| Formula | Functional | Remark | Valence offset (film less substrate) [eV] | Conduction offset (film less substrate) [eV] |
|---|---|---|---|---|
| cubic CaS(100)/trigonal SrMg$_{2}$Sb$_{2}$(0001) stack | r²SCAN+rVV10 with HSE06 band edges | - | -2.19 | -0.0860 |
| P2/c InNbO4(110) on Ia-3 Dy2O3(110) | r²SCAN+rVV10 with HSE06 band edges | 4f levels left out | -0.331 | -0.954 |